Computed values

amorphous indium gallium oxide with an atomic In:Ga ratio of 1:1, O atom (neighbours Ga at 1.79 Å (which has 4 O), Ga at 1.89 Å (3 O), Ga at 2.00 Å (5 O); 2.77 Å from the defect) at an O vacancy with one H 3.0 Å away (charge +1; as H on metal; the missing O was bonded to 2 In and 2 Ga; the metals nearest to the vacant site are In at 2.2 Å, Ga at 2.4 Å, Ga at 2.4 Å, In at 2.8 Å and Ga at 3.4 Å)
functional: LAK on r²SCAN geometries
remark: such values missed their lab check; a learned potential made the glass
¹⁷O NMR quadrupolar coupling parameter C_Q: 5.70 MHz
asymmetry parameter of the nuclear quadrupole interaction: 0.63